bare Ru(0001) slab, reaction Ru(tmm)(CO)3 → Ru(tmm)(CO)2* + CO* (Ru(tmm)(CO)3 = tricarbonyl(trimethylenemethane)ruthenium) at a full inhibitor layer of iodoethane (bound by EtI → C2H4* + I* + ½ H2; 2.5 per nm²), less one molecule per cell,, 1.57 nm² cell by rev-vdW-DF2//r2SCAN+rVV10 (remark: not checked against measurements; the inhibitors move aside, over an unknown barrier) => reaction energy from the separated reactants to the adsorbed products -2.69 eV